Calculated properties

Within LAK ΔSCF on r2SCAN geometries, an Al atom (bonded to 7 Ti at 2.68 to 2.92 Å and 1 Hf at 2.75 Å; 3.8 Å from the defect's centre; 0.3 Å into the electrode from the electrode's outer plane) at Si on Hf's site (3.2 Å into the amorphous HfO2 from the electrode's outer plane) in a stack of amorphous HfO2 between Ti3AlC(001) electrodes (remark: atoms' shifts narrowly missed their lab check; one small model of the interface; the stack's own moments are left out; the frozen core made Al's shifts 12% off in test molecules) is found to have an Al 2p core-level shift (CLS) referenced to the same atom in the defect-free cell of -0.15 eV.
Within rev-vdW-DF2, CCHC(C)CHO* + O* -> CCHC(C)CO* + OH* on Ru (10-11) (remark: not checked against measurements) is found to have a Δ<sub>r</sub>E for separately adsorbed species of 0.66 eV.